Computed values

| Crystal | Space group | Method | Remark | Formation energy [eV per atom] | experiment |
|---|---|---|---|---|---|
| NbMoSi4C6 | Pmm2 | MACE-MPA-0 (machine-learned potential) | - | -0.07 | - |
| Al4NAs2Bi | I-4 | LDA | - | -0.46 | - |
| B5N2As3 | Imm2 | HSE06 | - | -0.04 | - |
| Ba2SrCu6Ga3 | C2/m | r2SCAN | - | -0.25 | - |
| CuAgGe4P6 | Cm | HSE06 | - | -0.06 | - |
| SrIrCuZn | R3m | HSE06 | - | -0.21 | - |
| orthorhombic calcium difluoride | - | r2SCAN+D3(BJ)-ATM | doubtful: it includes the strain energy of another functional's geometry | -4.25 | CaF2 (Fm-3m): formation enthalpy = -1219.6 kJ/mol |
| LaYSc2Au4Ga4 | C2/m | LDA | doubtful: it includes the strain energy of another functional's geometry | -0.82 | - |
| NaBaTi2O6 | P4/mmm | HSE06 | - | -2.68 | - |
| BaAgO2 | Cmcm | MACE-MPA-0 (machine-learned potential) | - | -1.44 | - |
| CdGa2SnAs4 | I-42m | vdW-DF3-opt2 | - | -0.21 | - |
| MgZnCdO3 | P1 | PBEsol | - | -1.70 | - |
| Ca2Zn2SeTe3 | Cm | HSE06 | doubtful: it includes the strain energy of another functional's geometry | -1.15 | - |
| Au5In | R32 | PBEsol | - | -0.10 | - |
| Hg4Te3Se | Pm | HSE06+D3(BJ) | - | -0.18 | - |
| SOI2 | P21/m | rVV10 | - | -0.58 | - |
| ScZnAlO4 | Imma | LDA | doubtful: it includes the strain energy of another functional's geometry | -3.11 | - |
| Mg2Y2HgAu3 | I4mm | vdW-DF | - | -0.72 | - |
| Pd3Sn | Pmmn | r2SCAN | - | -0.49 | - |
| Cs2TeN2 | R-3m | LDA | - | -0.73 | - |
| Hg4BeS4Te | Imm2 | BEEF-vdW | - | -0.15 | - |
| LaNi4Ge | Cmmm | r2SCAN | - | -0.42 | - |
| ZrCrN | P4/nmm | r2SCAN | - | -1.11 | - |
| La3YO | Pm-3m | MACE-MPA-0 (machine-learned potential) | - | -1.20 | - |
| CaCuRuGe2 | I-4m2 | PET-OMat-S (machine-learned potential) | - | -0.38 | - |
| Si6CSn4Ge | P1 | N12 | doubtful: it includes the strain energy of another functional's geometry | 0.29 | - |
| Hg4SnS4Te | R3m | r2SCAN | - | -0.14 | - |
| ScPt2In | P4/mmm | HSE06 | - | -1.07 | - |
| LiIrSSe | R3m | HSE06 | - | -0.70 | - |
| Ti2W2CN | Imm2 | PBEsol | - | -0.63 | - |
| Pb3Sn2SeTe4 | I4mm | HSE06 | - | -0.40 | - |
| Nb2O2IBr3 | P1 | PBEsol | doubtful: it includes the strain energy of another functional's geometry | -1.65 | - |